Computed values

At the PBE level, Ni4SiGe3 (space group Pm) (at 6 GPa) shows a density of electronic states g(E) within roughly 0.2 eV on either side of the Fermi level of 0.298 states/eV per atom.
At the r2SCAN level, Ba2FeTaO6 (barium iron tantalate) (space group P4/mmm, No. 123) (remark: not the ground state) shows a density of electronic states g(E) within roughly 0.2 eV on either side of the Fermi level of 0.132 states/eV per atom, a spin polarization around the Fermi energy of -65.92 % and a largest single-site spin moment (m_max) of 3.988 μ_B.
According to PBEsol, AlIn2O6Sc (space group P4/mmm, No. 123) has a density of electronic states g(E) within roughly 0.2 eV on either side of the Fermi level of 0.338 states/eV per atom, a Voigt–Reuss–Hill shear modulus of 56.51 GPa, a Hill-averaged Young's modulus of 152.2 GPa, a C11 of 245.5 GPa, a C12 of 150.4 GPa and a C13 of 108.8 GPa.
According to LDA+SOC, a sheet of PtSe (on the lattice of PtTe) has a density of electronic states g(E) within roughly 0.2 eV on either side of the Fermi level of 0.723 states/eV per atom.